Computed values

When one F atom on free-standing pristine graphene is calculated with rev-vdW-DF2 on r2SCAN+rVV10 geometries (remark: r2SCAN+rVV10 missed the one such barrier measured; bonds of the sheet break open; partly strain, at r2SCAN+rVV10's lattice constant), the energy relative to the free atom (at the transition state for passing through) is 7.20 eV and the energy relative to ½ F2 (at the transition state for passing through) is 8.38 eV. We ran RPBE-D3(0) on r2SCAN+rVV10 geometries on one S atom on free-standing graphene with a trivacancy (remark: r2SCAN+rVV10 missed the one such barrier measured; bonds of the sheet break open; the top is a crossing of two spin states, not a saddle; partly strain, at r2SCAN+rVV10's lattice constant) and found that its energy relative to the free atom (at the transition state for passing through) is -4.75 eV and its energy relative to an adatom on the pristine sheet (at the transition state for passing through) is -4.14 eV.